| formula | symmetry | system | theory | result | observed |
|---|---|---|---|---|---|
| SrGaAlS4 | P4/nbm | - | r2SCAN+D3(BJ)-ATM | computed smallest direct gap 3.438 eV | - |
| wurtz-stannite Cu2CdSiS4 | - | at 2.5 GPa | HSE12 | computed smallest direct gap 2.885 eV; median energy of the optical transitions 7.442 eV | Cu2CdSiS4 (orthorhombic, Pmn21) at ambient pressure: band gap = 2.45 eV |
| B2CO | I-42d | - | DD-RSH-CAM | computed smallest direct gap 5.765 eV | - |
| Si | C2/m | +3.6% isotropic strain within the (010) plane | rMS-RPBEl | computed smallest direct gap 1.299 eV | unstrained Si (phase not stated): smallest direct gap = 3.4 eV (4.2 K, at the Γ point) |